crystal & space group & theory & computed energy gap [eV] \\
\hline
Pt1 Si1 Sn1 & P4/nmm & r2SCAN+rVV10 & 0.00 \\